Computed values

Task: estimate the r²SCANh result for Cu2CdGeSe3Te (Cm) (-1% uniaxial deformation along [010]).
Answer: calculated band gap 0.67 eV

Q: What does r2SCAN give for V3Mo3Au2 intermetallic (R32)?
A: The magnetic moment is 0.34 μB per atom.

Q: What does HSE06 give for C15 LaPt2?
A: The lowest optical phonon at the zone centre (negative if imaginary) is 55.53 cm⁻¹.

Task: estimate the PBEsol result for Mg2ScWS3O3 (P1) (remark: doubtful: a missing or small moment may come from starting with too little spin, or none).
Answer: density of states within about 0.2 eV of the Fermi level 0.318 states/eV per atom